Simulation summary

Q: What does PBEsol give for Pb7SnS8 (space group Fm-3m)?
A: The Hill shear modulus is 32.54 GPa, the VRH Young's modulus is 82.71 GPa, the single-crystal elastic constant C11 is 150.0 GPa, the single-crystal elastic constant C12 is 15.26 GPa, the single-crystal elastic constant C44 is 19.04 GPa and the Poisson's ratio (Hill) is 0.271.

Task: estimate the HSE06 result for ScNi6Zn (space group P-6m2) (remark: doubtful: it includes the strain energy of another functional's geometry).
Answer: formation energy per atom -0.21 eV atom⁻¹

Q: What does r2SCAN+rVV10 give for CdPb3Se4 (space group Amm2, no. 38) (under 2 GPa)?
A: The volume per atom is 26.2 A^3/atom.

Task: estimate the PBEsol result for AuGd3In3Pt2 (space group P-62m, no. 189).
Answer: lowest q = 0 optical phonon frequency ν_opt (minus sign if imaginary) 69.09 cm⁻¹

Task: estimate the LDA result for Nb2W (space group P-1, no. 2) (at the lattice parameters of WMo2).
Answer: average DOS within approximately ±0.2 eV of the Fermi level 0.813 states/eV per atom

Task: estimate the LDA (VWN) result for AuPPt5 (space group P4/mmm, no. 123).
Answer: average DOS within approximately ±0.2 eV of the Fermi level 0.704 states/eV per atom

Task: estimate the PET-MAD-S 1.6 (machine-learned potential) result for C2NbTa (space group P2/m, no. 10) (P2/m ordering).
Answer: compression modulus 233 GPa

Q: What does N12 give for Ir12NiPt (space group P-1, no. 2)?
A: The average DOS within approximately ±0.4 eV of the Fermi level is 1.126 states/eV per atom.